Computed values

Within r²SCAN, one impact of a neutral 25 eV He atom on dimerized Si(100) (2×1) with a single Cl chemisorbed on every dimer atom (at the instant of maximum force on the projectile, normal incidence onto a 0 K slab, aimed 0.1 Å from the highest Si, flight line 0.75 Å from Cl (1.9 Å above the top) and 0.10 Å from Si (at the top)) (remark: not checked against measurements; one trajectory, not a mean) is found to have a potential energy U, with U = 0 for the slab at rest and the projectile infinitely far away of 17.25 eV.